Computed values

formula; case; method; remark; ΔBE(C 1s) vs. C bonded to H, 2 C and Mg in MgCp2(g) [eV]
dehydrated a-SiO2 (strained, exposed Si sites, 1.4 free OH nm⁻²); "C atom (in C5H5; bonded to H and 2 C, and to Si of the surface) of reacted MgCp2 (split into C5H5Mg (on O) and C5H5 (on Si)), surface concentration Γ = 0.69 nm⁻²"; HSE06 ΔSCF on r2SCAN+rVV10 geometries; "not checked against measurements; one small patch, and a learned potential made the glass; the surface is metastable, as it has a lower form; other products may be lower"; 0.38